r²SCAN+DMFT at 600 K with a fixed double counting run on Zr9CoPd9Pb8Bi (space group P31m, #157), double counting: fixed, bands: r2scan, kelvin: 600 finished: proportion of states on the magnetic ions at the poorer edge of the DMFT band gap, defined as 0 if the gap is absent or set by a broad band = 0.00 %